r²SCAN gives wurtzite Al0.67Sc0.33N alloyed with In at 16.7% of the cation sites (stress-free, one quasi-random Al24Sc16In8N48 cell, single domain) (remark: not checked against measurements) a piezoelectric constant e33 of 2.16 C/m², a piezoelectric constant e31 of -0.66 C/m², a piezoelectric constant e15 of -0.26 C/m² and an e31,f of -1.94 C/m². GGA-PBEsol predicts that wurtzite Al0.75Sc0.25N with Ga on 8.33% of the cation sites ((0001) film at +2% biaxial strain, one quasi-random Al32Sc12Ga4N48 cell, single domain) (remark: not checked against measurements) has a piezoelectric constant e33 of 2.91 C/m², a piezoelectric constant e31 of -0.66 C/m², a piezoelectric constant e15 of -0.16 C/m² and an e31,f of -2.62 C/m². HSE06 gives cation-codoped polar orthorhombic ZrO2 containing Y (12.5% of cation sites) and Ta (12.5% of cation sites) (stress-free, one quasi-random Zr24Y4Ta4O64 cell, single domain, axis 1 the long one and 3 along the polarization as counted from fluorite) (remark: not checked against measurements) a piezoelectric constant e33 of -1.72 C/m², a piezoelectric constant e31 of -2.65 C/m², a piezoelectric constant e32 of -1.96 C/m², a piezoelectric constant e15 of -0.41 C/m² and a piezoelectric constant e24 of 0.63 C/m². r²SCAN+rVV10 predicts that wurtzite AlN alloyed with B at 4.17% of the cation sites ((0001) film at -2% biaxial strain, one quasi-random Al46B2N48 cell, single domain) (remark: not checked against measurements) has a piezoelectric constant e33 of 1.10 C/m², a piezoelectric constant e31 of -0.69 C/m², a piezoelectric constant e15 of -0.43 C/m² and an e31,f of -0.96 C/m². GGA-PBEsol gives polar orthorhombic (Pca21) Hf0.5Zr0.5O2 with Nb on 12.5% of the cation sites and N on 6.25% of the anion sites (stress-free, one quasi-random Hf14Zr14Nb4O60N4 cell, single domain, axis 1 the long one and 3 along the polarization as counted from fluorite) (remark: not checked against measurements) a piezoelectric constant e33 of -1.29 C/m², a piezoelectric constant e31 of -1.89 C/m², a piezoelectric constant e32 of -1.71 C/m², a piezoelectric constant e15 of -0.37 C/m² and a piezoelectric constant e24 of 0.81 C/m². LDA gives polar orthorhombic (Pca21) ZrO2 with 12.5% Ce on the cation sites, the dopants filling adjacent cation planes in turn, normal to the b axis (stress-free, Zr28Ce4O64 cell, single domain, axis 1 the long one and 3 along the polarization as counted from fluorite) (remark: not checked against measurements) a piezoelectric constant e33 of -1.81 C/m², a piezoelectric constant e31 of -0.50 C/m², a piezoelectric constant e32 of -1.32 C/m², a piezoelectric constant e15 of -0.05 C/m² and a piezoelectric constant e24 of 0.80 C/m². GGA-PBEsol gives cation-codoped polar orthorhombic Hf0.5Zr0.5O2 containing Lu (12.5% of cation sites) and Ta (12.5% of cation sites) (stress-free, one quasi-random Hf12Zr12Lu4Ta4O64 cell, single domain, axis 1 the long one and 3 along the polarization as counted from fluorite) (remark: not checked against measurements) a piezoelectric constant e33 of -1.43 C/m², a piezoelectric constant e31 of -1.74 C/m², a piezoelectric constant e32 of -1.54 C/m², a piezoelectric constant e15 of -0.27 C/m² and a piezoelectric constant e24 of 0.73 C/m². HSE06 gives wz-GaN:Mg,Ti with 16.7% Mg and 16.7% Ti as percentages of all cation sites (stress-free, one quasi-random Ga32Mg8Ti8N48 cell, single domain) (remark: not checked against measurements) a piezoelectric constant e33 of 1.08 C/m², a piezoelectric constant e31 of -0.40 C/m², a piezoelectric constant e15 of -0.21 C/m² and an e31,f of -0.80 C/m². r²SCAN predicts that strontium-doped Hf0.5Zr0.5O2 in the polar Pca2_1 phase, Sr on 3.12% of cation sites with compensating V_O on 1.56% of O sites ((001) film at -1% biaxial strain, one quasi-random Zr16Hf15SrO63 cell, single domain, axis 1 the long one and 3 along the polarization as counted from fluorite) (remark: not checked against measurements) has a piezoelectric constant e33 of -1.03 C/m², a piezoelectric constant e31 of -1.21 C/m², a piezoelectric constant e32 of -1.68 C/m², a piezoelectric constant e15 of -0.17 C/m² and a piezoelectric constant e24 of 0.67 C/m². HSE06 gives wz-AlN:Be,Zr with 16.7% Be and 16.7% Zr as percentages of all cation sites (stress-free, one quasi-random Al32Be8Zr8N48 cell, single domain) (remark: not checked against measurements) a piezoelectric constant e33 of 2.45 C/m², a piezoelectric constant e31 of -0.48 C/m², a piezoelectric constant e15 of -0.12 C/m² and an e31,f of -1.66 C/m². HSE06 gives wurtzite AlN with C on 4.17% of the anion sites and O on 4.17% of the anion sites (stress-free, Al48C2N44O2 cell, single domain) (remark: not checked against measurements) a piezoelectric constant e33 of 1.61 C/m², a piezoelectric constant e31 of -0.61 C/m², a piezoelectric constant e15 of -0.31 C/m² and an e31,f of -1.10 C/m². LDA gives polar orthorhombic (Pca21) ZrO2 with Gd on 3.12% of the cation sites and Ta on 3.12% of the cation sites (stress-free, one quasi-random Zr30GdTaO64 cell, single domain, axis 1 the long one and 3 along the polarization as counted from fluorite) (remark: not checked against measurements) a piezoelectric constant e33 of -1.83 C/m², a piezoelectric constant e31 of -1.29 C/m², a piezoelectric constant e32 of -1.71 C/m², a piezoelectric constant e15 of -0.18 C/m² and a piezoelectric constant e24 of 0.80 C/m². GGA-PBEsol gives manganese-doped ZrO2 in the polar Pca2_1 phase, Mn on 9.38% of cation sites with compensating V_O on 4.69% of O sites (stress-free, one quasi-random Zr29Mn3O61 cell, single domain, axis 1 the long one and 3 along the polarization as counted from fluorite) (remark: not checked against measurements; a more distorted form of the stress-free polar phase is lower) a piezoelectric constant e33 of -0.70 C/m², a piezoelectric constant e31 of -0.27 C/m², a piezoelectric constant e32 of -1.03 C/m², a piezoelectric constant e15 of 0.15 C/m² and a piezoelectric constant e24 of 0.82 C/m². LDA predicts that polar orthorhombic (Pca21) HfO2 with Ti on 12.5% of the cation sites ((001) film at -2% biaxial strain, one quasi-random Hf28Ti4O64 cell, single domain, axis 1 the long one and 3 along the polarization as counted from fluorite) (remark: not checked against measurements) has a piezoelectric constant e33 of -0.79 C/m², a piezoelectric constant e31 of -0.92 C/m², a piezoelectric constant e32 of -1.56 C/m², a piezoelectric constant e15 of -0.05 C/m² and a piezoelectric constant e24 of 0.96 C/m². r²SCAN+rVV10 predicts that HfO2 in the polar orthorhombic Pca2_1 phase ((001) film at -2% biaxial strain, single domain, axis 1 the long one and 3 along the polarization as counted from fluorite) (remark: not checked against measurements) has a piezoelectric constant e33 of -0.82 C/m², a piezoelectric constant e31 of -0.92 C/m², a piezoelectric constant e32 of -1.48 C/m², a piezoelectric constant e15 of -0.04 C/m² and a piezoelectric constant e24 of 0.77 C/m². HSE06 predicts that vacancy-compensated Ca-doped wurtzite Al0.67Sc0.33N (Ca on 6.25% of cation sites, vacancies on 2.08% of N sites) (stress-free, one quasi-random Al29Sc16Ca3N47 cell, single domain) (remark: not checked against measurements) has a piezoelectric constant e33 of 2.52 C/m², a piezoelectric constant e31 of -0.60 C/m², a piezoelectric constant e15 of -0.31 C/m² and an e31,f of -2.15 C/m². LDA predicts that hexagonal wurtzite AlN with a cation-site Mg fraction of 4.17% and an anion-site O fraction of 4.17% (stress-free, one quasi-random Al46Mg2N46O2 cell, single domain) (remark: not checked against measurements) has a piezoelectric constant e33 of 1.69 C/m², a piezoelectric constant e31 of -0.67 C/m², a piezoelectric constant e15 of -0.37 C/m² and an e31,f of -1.22 C/m². GGA-PBEsol predicts that charge-compensated Al/Ga co-doped polar orthorhombic Hf0.5Zr0.5O2 (Pca2_1) with Al on 3.12% and Ga on 3.12% of cation sites and vacancies on 1.56% of O sites (stress-free, one quasi-random Hf15Zr15AlGaO63 cell, single domain, axis 1 the long one and 3 along the polarization as counted from fluorite) (remark: not checked against measurements) has a piezoelectric constant e33 of -1.44 C/m², a piezoelectric constant e31 of -1.74 C/m², a piezoelectric constant e32 of -1.63 C/m², a piezoelectric constant e15 of -0.37 C/m² and a piezoelectric constant e24 of 1.01 C/m². r²SCAN+rVV10 predicts that wurtzite AlN alloyed with Cr at 4.17% of the cation sites (stress-free, one quasi-random Al46Cr2N48 cell, single domain) (remark: not checked against measurements) has a piezoelectric constant e33 of 1.63 C/m², a piezoelectric constant e31 of -0.61 C/m², a piezoelectric constant e15 of -0.27 C/m² and an e31,f of -1.13 C/m². LDA predicts that wz-GaN:Zn,Mo with 6.25% Zn and 2.08% Mo as percentages of all cation sites (stress-free, one quasi-random Ga44Zn3MoN48 cell, single domain) (remark: not checked against measurements) has a piezoelectric constant e33 of 0.83 C/m², a piezoelectric constant e31 of -0.48 C/m², a piezoelectric constant e15 of -0.30 C/m² and an e31,f of -0.70 C/m². r²SCAN+rVV10 gives wurtzite ZnO with Mg on 33.3% of the cation sites ((0001) film at -1% biaxial strain, one quasi-random Zn32Mg16O48 cell, single domain) (remark: not checked against measurements) a piezoelectric constant e33 of 1.29 C/m², a piezoelectric constant e31 of -0.70 C/m², a piezoelectric constant e15 of -0.53 C/m² and an e31,f of -1.36 C/m². r²SCAN+rVV10 gives wz-AlN:Be,Ge with 8.33% Be and 8.33% Ge as percentages of all cation sites (stress-free, one quasi-random Al40Be4Ge4N48 cell, single domain) (remark: not checked against measurements) a piezoelectric constant e33 of 1.40 C/m², a piezoelectric constant e31 of -0.54 C/m², a piezoelectric constant e15 of -0.27 C/m² and an e31,f of -0.93 C/m². GGA-PBEsol predicts that wurtzite AlN with Be on 4.17% of the cation sites and O on 4.17% of the anion sites (stress-free, one quasi-random Al46Be2N46O2 cell, single domain) (remark: not checked against measurements) has a piezoelectric constant e33 of 1.62 C/m², a piezoelectric constant e31 of -0.56 C/m², a piezoelectric constant e15 of -0.30 C/m² and an e31,f of -1.04 C/m². GGA-PBEsol gives wurtzite Ga0.75Sc0.25N alloyed with Gd at 16.7% of the cation sites (stress-free, one quasi-random Ga28Sc12Gd8N48 cell, single domain) (remark: not checked against measurements) a piezoelectric constant e33 of 2.14 C/m², a piezoelectric constant e31 of -0.57 C/m², a piezoelectric constant e15 of -0.28 C/m² and an e31,f of -1.92 C/m². LDA predicts that polar orthorhombic (Pca21) ZrO2 with La on 6.25% of the cation sites and Ta on 6.25% of the cation sites ((001) film at 0% biaxial strain, one quasi-random Zr28La2Ta2O64 cell, single domain, axis 1 the long one and 3 along the polarization as counted from fluorite) (remark: not checked against measurements) has a piezoelectric constant e33 of -1.97 C/m², a piezoelectric constant e31 of -1.33 C/m², a piezoelectric constant e32 of -1.60 C/m², a piezoelectric constant e15 of -0.16 C/m² and a piezoelectric constant e24 of 0.85 C/m². r²SCAN gives wurtzite AlN with Gd on 33.3% of the cation sites (stress-free, one quasi-random Al32Gd16N48 cell, single domain) (remark: not checked against measurements) a piezoelectric constant e33 of 1.75 C/m², a piezoelectric constant e31 of -0.75 C/m², a piezoelectric constant e15 of -0.44 C/m² and an e31,f of -1.61 C/m². GGA-PBEsol predicts that wz-AlN:Mg,Si with 12.5% Mg and 12.5% Si as percentages of all cation sites (stress-free, one quasi-random Al36Mg6Si6N48 cell, single domain) (remark: not checked against measurements) has a piezoelectric constant e33 of 1.55 C/m², a piezoelectric constant e31 of -0.62 C/m², a piezoelectric constant e15 of -0.35 C/m² and an e31,f of -1.12 C/m². LDA predicts that charge-compensated Al/Ga co-doped polar orthorhombic ZrO2 (Pca2_1) with Al on 6.25% and Ga on 6.25% of cation sites and vacancies on 3.12% of O sites (stress-free, one quasi-random Zr28Al2Ga2O62 cell, single domain, axis 1 the long one and 3 along the polarization as counted from fluorite) (remark: not checked against measurements; the polar phase is strongly distorted) has a piezoelectric constant e33 of -1.62 C/m², a piezoelectric constant e31 of 0.95 C/m², a piezoelectric constant e32 of -1.23 C/m², a piezoelectric constant e15 of 0.01 C/m² and a piezoelectric constant e24 of 1.06 C/m². LDA gives cation-codoped polar orthorhombic ZrO2 containing La (6.25% of cation sites) and W (3.12% of cation sites) (stress-free, one quasi-random Zr29La2WO64 cell, single domain, axis 1 the long one and 3 along the polarization as counted from fluorite) (remark: not checked against measurements) a piezoelectric constant e33 of -2.00 C/m², a piezoelectric constant e31 of -1.46 C/m², a piezoelectric constant e32 of -1.67 C/m², a piezoelectric constant e15 of -0.18 C/m² and a piezoelectric constant e24 of 0.80 C/m². GGA-PBEsol gives polar orthorhombic HfO2 with Ce substituting for 6.25% of the cations ((111) film at +2% biaxial strain, one quasi-random Hf30Ce2O64 cell, single domain, axis 1 the long one and 3 along the polarization as counted from fluorite) (remark: not checked against measurements) a piezoelectric constant e33 of -1.38 C/m², a piezoelectric constant e31 of -2.35 C/m², a piezoelectric constant e32 of -1.60 C/m², a piezoelectric constant e15 of -0.38 C/m² and a piezoelectric constant e24 of 0.68 C/m². GGA-PBEsol gives wurtzite Al0.67Sc0.33N with B on 16.7% of the cation sites ((0001) film at -2% biaxial strain, one quasi-random Al24Sc16B8N48 cell, single domain) (remark: not checked against measurements) a piezoelectric constant e33 of 1.92 C/m², a piezoelectric constant e31 of -0.81 C/m², a piezoelectric constant e15 of -0.34 C/m² and an e31,f of -1.92 C/m². GGA-PBEsol gives polar orthorhombic (Pca21) ZrO2 with Si on 3.12% of the cation sites and uncompensated vacancies on 1.56% of the O sites (stress-free, one quasi-random Zr31SiO63 cell, single domain, axis 1 the long one and 3 along the polarization as counted from fluorite) (remark: not checked against measurements) a piezoelectric constant e33 of -1.70 C/m², a piezoelectric constant e31 of -1.36 C/m², a piezoelectric constant e32 of -1.51 C/m², a piezoelectric constant e15 of -0.25 C/m² and a piezoelectric constant e24 of 0.95 C/m².